crystal  space group  functional  ΔH$_f$ [eV per atom]
trigonal Co$_2$Sn$_2$Ge  P$\bar{3}$m1  optB88-vdW  0.03
HfMnAuRh  F-43m  GGA-PBEsol  -0.32